First-principles data

Formula, Symmetry, Functional, Result
Ca6Pd5Cu, Immm, r2SCAN meta-GGA, nearest-neighbour Ca–Pd distance 3.02 Å; nearest-neighbour Ca–Cu distance 3.05 Å
InCr₃Se₃ (indium chromium selenide), P6₃/m, r2SCAN meta-GGA, nearest-neighbour Cr–Se distance 2.54 Å; nearest-neighbour In–Se distance 3.42 Å
BaBiF₇ (barium bismuth fluoride), P2₁/c, r2SCAN meta-GGA, nearest-neighbour Bi–F distance 2.00 Å; nearest-neighbour Ba–F distance 2.70 Å
Ba2IrPt3Sb4, P-4m2, r2SCAN meta-GGA, nearest-neighbour Ir–Sb distance 2.70 Å; nearest-neighbour Pt–Sb distance 2.70 Å; nearest-neighbour Ba–Ir distance 3.54 Å
MgInAlF₆ (magnesium indium aluminum fluoride), P312, r2SCAN meta-GGA, nearest-neighbour Al–F distance 1.82 Å; nearest-neighbour Mg–F distance 1.99 Å; nearest-neighbour In–F distance 2.77 Å
CsRb₂BAs₂, C2/c, r2SCAN+rVV10, nearest-neighbour B–As distance 1.87 Å; nearest-neighbour Rb–B distance 3.25 Å; nearest-neighbour Cs–B distance 3.53 Å
Ni₃TiS₄ (nickel titanium sulfide), P-43m, r2SCAN meta-GGA, nearest-neighbour Ti–S distance 2.26 Å; nearest-neighbour Ni–S distance 2.29 Å
Cu₃Au₂Zn₂ intermetallic, C2/m, r2SCAN meta-GGA, nearest-neighbour Cu–Zn distance 2.47 Å; nearest-neighbour Cu–Au distance 2.71 Å
BaB2O4, Pbcn, r2SCAN meta-GGA, nearest-neighbour B–O distance 1.33 Å; nearest-neighbour Ba–O distance 2.69 Å
Sc(TeO₃)Cl, Pnma, r2SCAN meta-GGA, nearest-neighbour Te–O distance 1.85 Å; nearest-neighbour Sc–O distance 2.02 Å; nearest-neighbour Sc–Cl distance 2.65 Å
Cs₂FeGaS₄ (cesium iron gallium sulfide), C2, r2SCAN+rVV10, nearest-neighbour Fe–S distance 2.28 Å; nearest-neighbour Ga–S distance 2.28 Å; nearest-neighbour Cs–S distance 3.61 Å
Ti3ZnC, Pm-3m, r2SCAN meta-GGA, nearest-neighbour Ti–C distance 2.07 Å; nearest-neighbour Ti–Zn distance 2.93 Å
IrCdTlH₆ (iridium cadmium thallium hydride), P312, r2SCAN meta-GGA, nearest-neighbour Ir–H distance 1.67 Å; nearest-neighbour Cd–H distance 2.18 Å; nearest-neighbour Tl–H distance 2.50 Å
Cs₃Np₃ZrS₈ (cesium neptunium zirconium sulfide), R-3m, r2SCAN+rVV10, nearest-neighbour Zr–S distance 2.61 Å; nearest-neighbour Np–S distance 2.78 Å; nearest-neighbour Cs–S distance 3.47 Å
Zr₂AgIn intermetallic, P4/mmm, r2SCAN meta-GGA, nearest-neighbour Zr–Ag distance 3.01 Å; nearest-neighbour Zr–In distance 3.12 Å
La₂ZrNi₉ intermetallic, R-3m, r2SCAN meta-GGA, Ni–Ni nearest-neighbor distance 2.40 Å; nearest-neighbour Zr–Ni distance 2.81 Å; nearest-neighbour La–Ni distance 2.85 Å